Computed values

a-InGaZnO4, reaction Ga-O + NH3 → Ga-NH2 + H-O of one molecule with one Ga-O bond, at one 1.84 Å bond picked as typical, with the attacked Ga bonded to 4 O, and the leaving O to 2 Ga and 1 Zn at angles of 118° and 122° to the bond, with the molecule beside it, before it reacts / r2SCAN+rVV10 (remark: a learned potential made the glass; other bonds change too) / Bader atomic charge Q of the attacked gallium centre: 1.86 e / leaving O Bader charge: -1.28 e / partial charge (Bader) on the molecule's N: -1.31 e / transferred-H Bader charge: 0.44 e
amorphous SiO2 with 2.1 OSiMe3 and 2.1 OH per nm², surface C atom (bonded to 3 H, and to O of the adsorbate; 0.1 Å above the adsorbate-free surface's top heavy atom) beside reacted atomic O (turned into CH3O (with CH3 from the slab, on Si)), coverage 0.69 per nm² / r2SCAN on r2SCAN+rVV10 geometries (remark: one small patch, and a learned potential made the glass; the surface is metastable, as it has a lower form; other products may be lower) / initial-state Bader charge of C (no core hole): 0.62 e / net Bader charge of the core-ionized carbon atom, core-hole charge included: -0.56 e
Ti/Ag(111) (single adatom, B step, triangular microfacet) / RPBE (remark: the same calculation in r2SCAN+rVV10 missed its lab check on barriers; the adatom is metastable, as it's lower once it enters or rearranges the surface) / hopping activation energy on the upper side of the step, on the terrace: 0.025 eV / barrier to adatom hopping along the ascending step edge, on the lower terrace side: 0.233 eV / step-descent barrier by hopping, from the upper step edge: 0.558 eV / step-edge (Ehrlich–Schwoebel) barrier for interlayer hopping, descent saddle minus terrace saddle: 0.535 eV / downhill exchange barrier at the step, from the upper edge: 0.003 eV / Ehrlich–Schwoebel barrier for exchange (step-descent saddle energy minus terrace saddle energy): -0.020 eV
aqueous-phase scission of the gallium–arsenic bond in Ga(OH)2(H2O)-AsH2 (a molecular model for GaAs) by HF, no further explicit waters, etchant at 1 mol/L, a path on which the metal first binds the new group / LC-ωPBE-D3(BJ)/SMD//B3LYP-D4 (remark: this method missed its lab check; in ωB97M-V/SMD it lies below a neighboring minimum, so is no barrier from that side; the vibrations don't confirm a saddle; includes the metal's uptake of water; the metal may hold too few waters) / TS3 free energy vs. free reactants (Ga-As bond rupture, 25 °C): -17.2 kJ/mol
aqueous acid attack by H3O⁺ on cluster-modeled TiO2 (Ti(OH)2F-OTi(OH)3) with hydrolytic Ti-O bond rupture, 3 further explicit waters, etchant at 1 mol/L, hydrolysis / PBE0-D3(BJ)/SMD//B3LYP-D4 (remark: this method missed its lab check; the metal has fewer neighbors than in many solids, so may react far more easily than its film; the metal may hold too few waters; ωB97M-V's barriers on metals are below measured ones; forms with a further bridge, which can be much lower, were left out) / Gibbs free energy barrier at 25 °C (largest rise from the reactants or any preceding minimum): 46.0 kJ/mol / log10 of the Eyring rate constant per bond (s⁻¹) at 25 °C and 1 M etchant: 4.7
hydroxylated α-Al2O3(0001) surface with 15.3 bridging OH groups per nm², band of the Al-O stretch of OH bonded to two Al (mixed with the Al-O stretch of OH bonded to two Al and Ru; one mode per cell) at the reacting site after the step O-H* + Ru(EtCp)2 → O-Ru(EtCp)* + EtCpH, 1.4 nm² cell / PBEsol (remark: such values missed their lab check in r2SCAN+rVV10; the product may have lower forms; less sure, as it couples to atoms that were held) / ν̃_harm: 609 cm-1
splitting of surface-bound HCOOH into surface-bound HCOO and one hydrogen adatom on iridium (111) precovered with methylcyclopentadienyl at an areal density of 1.9 nm⁻², 1.61 nm² cell / r2SCAN+rVV10//rev-vdW-DF2 (remark: not checked against measurements) / reaction energy E_rxn, non-interacting separate adsorbates: -0.81 eV
a 3-layer stack of α-In2Se3 (fourfold side down) in AbBcA CaAbC BcCaB stacking, sites lettered from the bottom, anions in capitals / optB86b-vdW (remark: not checked against measurements; rough, as the gap is nearly or fully closed; sensitive to the choice of valence shells) / interlayer binding energy Eb per interface: 20.09 meV/Å^2
Al on the Hf sublattice at the (100) twin boundary of monoclinic HfO2, most stable site, charge -1, one solute atom per 1.10 nm² / r2SCAN (remark: no finite-size charge correction) / shortest Al-O distance from the solute: 1.84 Å / Bader charge on the Al solute atom: 2.59 e / V_Vor(Al solute): 8.4 Å³
MgO [Fm-3m], titanium-fluorine pair (Ti_{Mg}–F_{O}), charge 0, spin 3/2, about Cs symmetry, nucleus: Mg with 5 O at 2.03 to 2.13 Å, 2.93 Å from the atom with the most spin, mean of 2 alike / r2SCAN on HSE06 geometries / ²⁵Mg quadrupolar coupling constant CQ: 4.92 MHz / Voronoi atomic spin population ρ: 0.089 electrons
amorphous Ga2O3, O atom (bonded to 3 Ga at 1.89 to 1.95 Å), defect-free, quenched sample 8 / r2SCAN (remark: such values missed their lab check; a learned potential made the glass) / ¹⁷O QCC (C_Q): 5.85 MHz / ηQ: 0.47
wurtzite AlN(0001) capacitor with shorted RuAl(110) electrodes, 8 cation planes thick, CsCl-type RuAl strained to fit the film, abrupt single-domain model, polarized from bottom to top, with one N moved from the film's outermost layer into the electrode at the top interface, one per 83 Å², neutral cell / LDA on r2SCAN+rVV10 geometries (remark: not checked against measurements; the electrode is strained by up to 6.2%; an electrode reconstructed) / reaction energy for nitrogen transfer from the film into the electrode: 2.51 eV
non-crystalline In-Zn oxide of metal composition In:Zn = 2:1, In atom (with a share of the trapped electrons; neighbours O at 2.08, 2.41, 2.41 and 2.45 Å; nearest metal In at 3.04 Å; 1.54 Å from the defect) at an O vacancy with one H 2.7 Å away (charge -1; as H on metal; the missing O was bonded to 3 In and 1 Zn; the metals nearest to the vacant site are In at 1.5 Å, In at 2.1 Å, Zn at 2.2 Å, In at 2.4 Å and In at 3.7 Å) / LAK ΔSCF on r2SCAN geometries (remark: not checked against measurements; a learned potential made the glass; it may ionize in a larger cell; metals trap two of the electrons, and in HSE06 such forms are almost never as stable as charge +1; without the cell's charged background, about 0.2 eV higher per unit of positive charge) / In 3d core-level shift (CLS) from the mean In binding energy in the pristine film: -0.40 eV
the gas-phase reaction In(SiH3)Cl2 → In(SiH3)Cl + Cl / a collision-limit estimate on ωB97M(2)//PBE0-D3(BJ) (remark: not checked against measurements) / log10 of the upper-bound first-order rate constant (s⁻¹) in the high-pressure limit at 200 °C: -25.3 / log10 of the upper-bound first-order rate constant (s⁻¹) in the high-pressure limit at 300 °C: -17.9 / log10 of the upper-bound first-order rate constant (s⁻¹) in the high-pressure limit at 400 °C: -12.7
Ni(PF3)4 adsorbed on (111)-oriented, Ni/Si-terminated NiSi after predeposition of 7.8 Ni atoms per nm², 1.54 nm² cell / optB88-vdW//rev-vdW-DF2 (remark: the same calculation in rev-vdW-DF2 missed its lab check on clean surfaces; an adsorbed state may be short-lived; it binds differently on the clean surface) / change in E_ads with respect to the pristine surface (positive = less strongly bound): -0.26 eV
amorphous In-Ga-Zn-O (In:Ga:Zn = 2:3:1), In atom (with a share of the trapped electrons; neighbours O at 2.12, 2.18, 2.21 and 2.23 Å; nearest metal Ga at 2.61 Å; 1.56 Å from the defect) at an O vacancy with one H 4.2 Å away (charge -1; as H on metal; the missing O was bonded to 2 In and 2 Ga; the metals nearest to the vacant site are In at 1.6 Å, Zn at 1.8 Å, Ga at 1.9 Å, Ga at 3.1 Å and Ga at 3.6 Å) / r2SCAN ΔSCF (remark: not checked against measurements; a learned potential made the glass; it may ionize in a larger cell; metals trap two of the electrons, and in HSE06 such forms are almost never as stable as charge +1; without the cell's charged background, about 0.2 eV higher per unit of positive charge) / In 3d core-level shift (CLS) from the mean In binding energy in the pristine film: -0.59 eV
TaN [P-6m2], vacancy-mediated cadmium diffusion, on Ta's site, paired with a vacancy of Ta / PBEsol on r2SCAN geometries (remark: the same calculation in r2SCAN missed its lab check) / activation energy of diffusion at a fixed vacancy concentration: 2.87 eV
amorphous In-Ga-Zn oxide (In:Ga:Zn = 2:1:1), In atom (bonded to 6 O; 2.63 Å from the defect) at interstitial H (charge +1; as a hydroxyl; nearest metals Ga at 2.3 Å, In at 2.6 Å, In at 2.8 Å, Ga at 3.1 Å and In at 3.2 Å) / r2SCAN (remark: such values missed their lab check, which had only other elements; a learned potential made the glass; includes a lasting rearrangement of the glass) / ¹¹⁵In nuclear quadrupole coupling constant (C_Q): 121 MHz / ηQ: 0.69
non-crystalline In-Ga oxide of metal composition In:Ga = 3:1, Ga atom (bonded to 4 O; to 5 O without the defect; 2.40 Å from the defect) at an O vacancy (charge +2; the missing O was bonded to 3 In and 1 Ga; nearest metals In at 1.9 Å, In at 2.2 Å, Ga at 2.4 Å, In at 2.6 Å and In at 3.3 Å) / HSE06 on r2SCAN geometries (remark: such values missed their lab check; a learned potential made the glass) / ⁷¹Ga QCC (C_Q): 18.7 MHz
amorphous In-Ga-Zn-O (In:Ga:Zn = 2:2:1), O atom (bonded to 3 In and 1 Ga; 3.87 Å from the defect) at interstitial H (charge -1; as a hydroxyl; nearest metals In at 2.6 Å, Ga at 2.7 Å, In at 2.8 Å, Ga at 2.8 Å and In at 2.8 Å) / r2SCAN (remark: such values missed their lab check; a learned potential made the glass; metals trap two of the electrons, and in HSE06 such forms are almost never as stable as charge +1; includes a lasting rearrangement of the glass) / ¹⁷O QCC (C_Q): 2.87 MHz / ηQ: 0.78
Ga7AlAs8 [F-43m], erbium incorporated on the aluminum sublattice (Er_{Al}), an ordered alloy / r2SCAN / net atomic charge of Er from Bader analysis, defect charge state 0: 1.70 e
the reaction Ru(Me-amd)2(CO)2* → Ru(CH3NC(CH3)NCH2)(Me-amd)(CO)2* + H* on Ru(0001) precovered with 15.7 Zn per nm², 1.59 nm² cell, Me-amd: N,N'-dimethylacetamidinate / rev-vdW-DF2 (remark: this method missed its lab check on clean surfaces' barriers) / activation energy (Ea) relative to the adsorbed reactant state: 1.30 eV / energy of the activated complex relative to the reactant in the gas phase: 0.71 eV
amorphous In-Ga-Zn oxide (In:Ga:Zn = 3:1:2), O atom (bonded to 1 Ga and 3 Zn; 3.26 Å from the defect) at an O vacancy holding two H (charge 0; as two H on metals; the missing O was bonded to 2 In, 1 Ga and 1 Zn; nearest metals In at 2.0 Å, In at 2.2 Å, Ga at 2.3 Å, Zn at 2.8 Å and Ga at 3.3 Å) / r2SCAN (remark: not checked against measurements; a learned potential made the glass; includes a lasting rearrangement of the glass; with the core hole its sign may differ) / initial-state O 1s binding energy relative to the average for oxygen in the defect-free film: 0.56 eV / initial-state oxygen 1s core-electron binding energy minus that of the same atom without the defect: -0.05 eV
clean AlAs(110), neutral Si atom on As's site, 1.36 nm² cell / r2SCAN+rVV10 (remark: includes a rearrangement of the surface) / Bader atomic charge of Si in layer 2: -2.12 e
gas-phase addition MoO2(acac)2 + SiH2Cl2 → MoO(SiH2ClO)(acac)2Cl, acac: acetylacetonate / ωB97X-D3(BJ) / Hirshfeld stockholder charge of the first reactant's molybdenum atom: 0.93 e / length of the silicon–chlorine bond that reacts in the second reactant: 2.04 Å / Mayer bond order (MBO) of the reactive Si–Cl bond in the second reactant: 1.18 / Hirshfeld partial charge on the Si atom of the second reactant: 0.35 e
zircon-type HfSiO4, copper incorporated on the hafnium sublattice (Cu_{Hf}), charge -1, spin 1, about C2v symmetry, nucleus: Si with 4 O at 1.63 Å, 3.39 Å from the atom with the most spin, mean of 2 alike / PBEsol on HSE06 geometries / Voronoi atomic spin population ρ: 0.004 electrons
cubic ZnTe, nickel incorporated on the zinc sublattice (Ni_{Zn}), net spin 2 μB at charge 0 and 1 μB at charge -1 / DD-r2SCAN (remark: such values missed their lab check) / relaxation energy in charge state 0, from the equilibrium geometry of charge state -1: 0.17 eV / HR factor, q = 0, starting at the q = -1 geometry: 13 / effective phonon energy ħΩ in charge state 0, along the 0/-1 configuration coordinate: 12 meV / relaxation energy in charge state -1, from the equilibrium geometry of charge state 0: 0.16 eV / HR factor, q = -1, starting at the q = 0 geometry: 12 / effective phonon energy ħΩ in charge state -1, along the 0/-1 configuration coordinate: 12 meV
Ti2AlC [P6_3/mmc], iridium incorporated on the carbon sublattice (Ir_{C}) / r2SCAN (remark: not checked against measurements) / heat of solution of iridium (references: bulk Ir, diamond-phase carbon): 5.15 eV
pristine InAs(110), band of the C-H stretch of CH3 bonded to N (the lower in wavenumber of 2 such; one mode per cell) at the reacting site after the step SiMe3(NMe2) → SiMe3* + NMe2*, 1.6 nm² cell / PBEsol (remark: the product may have lower forms) / mean bond length ⟨r⟩ of the stretching bonds: 1.116 Å
nucleophilic cleavage by F⁻ of the Si–N bond in the SiF3-NHSiH3 cluster model of Si3N4 in aqueous media, 4 further explicit waters, etchant at 1 mol/L, associative path / ωB97M-V/C-PCM//B3LYP-D4 (remark: this method missed its lab check) / Int3 adduct free energy vs. free reactants (25 °C): -59.1 kJ/mol / relative Gibbs energy of TS4 (Si-N bond breaking, 25 °C, separated reactants set to zero): -39.8 kJ/mol / Gibbs free energy of the product complex relative to the separated reactants at 25 °C: -58.2 kJ/mol
Zn_5 adsorbed on the (2×1) O/Mo(110) surface with 0.50 ML O in triply coordinated sites, lowest form found, unreacted with the surface / r2SCAN+rVV10 (remark: this method missed its lab check; a larger cell may hold a lower, longer shape; the flat form isn't level) / cluster binding energy per atom vs. separated adatoms on the surface (positive = bound): 0.27 eV / energy per atom relative to the bulk metal: 0.33 eV / binding energy per atom relative to free atoms (positive = bound): 1.35 eV / fragmentation energy into adsorbed clusters of 3 and 2 atoms: 0.10 eV
NH3-assisted hydrolysis of the Si–Si bond in the silicon cluster model SiH2F-SiH3 in aqueous solution, 3 further explicit waters, etchant at 1 mol/L, associative path / PBE0-D3(BJ)/SMD//B3LYP-D4 (remark: this method missed its lab check) / Gibbs free energy barrier at 25 °C (largest rise from the reactants or any preceding minimum): 40.4 kJ/mol / log10 of the Eyring rate constant per bond (s⁻¹) at 25 °C and 1 M etchant: 5.7